Calculated properties

| Compound | Symmetry | Functional | Remark | E − E$_{WZ}$ [meV per atom] |
|---|---|---|---|---|
| zinc-blende CdS | F-43m | LDA | doubtful: it includes the strain energy of another functional's geometry | -0.15 |
| 3C-CSi | F-43m | GFN1-xTB (tight binding) | - | -40.90 |
| rock-salt OZn | Fm-3m | PBE+U | - | 138.9 |
| TeZn | R3m | optB86b-vdW | - | -6.04 |